r²SCAN+U predicts that SrLaTiMoO6 in Pc has a bulk modulus of 180 GPa. HSE06 hybrid DFT predicts that In3AlF6 in R-3 has a calculated band gap of 2.9 eV. G₀W₀@r²SCAN (with r²SCAN's spin-orbit coupling added) gives MgCd3Te4 in P-43m a calculated least direct gap by G0W0 with spin-orbit coupling of 2.06 eV and a calculated excess of the least direct gap over the band gap by G0W0 with spin-orbit coupling of 0.00 eV. r²SCAN+rVV10 gives Mg2PdCuSnSb in R3m, no. 160 a contrast of the reflectance between polarisations at 633 nm of 14 points and a redness a* less yellowness b* of 45. self-consistent phonons (a learned potential corrected by r²SCAN+rVV10, on DFT's structure as the potential relaxed it when warm) predicts that GeIrSe in Pbca, no. 61 has a temperature from which it is stable by SCPH in a potential corrected to r2SCAN of 0.0 K, an anharmonicity σ, without zero-point motion, at 300 K by SCPH in a potential corrected to r2SCAN of 0.14, a static frequency of the softest mode that doubles the cell at 300 K by SCPH in a potential corrected to r2SCAN of 37 cm⁻¹, a static frequency of the lowest optical mode at Γ at 300 K by SCPH in a potential corrected to r2SCAN of 59 cm⁻¹, a static frequency of the lowest optical mode at Γ, if it's polar, at 300 K by SCPH in a potential corrected to r2SCAN of 59 cm⁻¹ and a lowest static frequency in the superlattice at 300 K by SCPH in a potential corrected to r2SCAN of 37 cm⁻¹. r2SCAN meta-GGA predicts that Cu3Se4 in R-3m, no. 166 has a root-mean-square Fermi velocity of 3.08 10⁵ m/s, a plasma frequency along a of 3.39 eV, a plasma frequency along b of 3.39 eV and a plasma frequency along c of 2.80 eV. strained cells' levels (r²SCAN, without spin-orbit coupling) gives BaCu2O2 in I41/amd (temperature: 300, bands: hse06, carriers: holes, doping: 19) a holes' deformation potential of 1.4 eV. r2SCAN meta-GGA gives the Ca3Mg6Si5(11-20) surface in P63/m, no. 176 an ionization potential of 2.6 eV.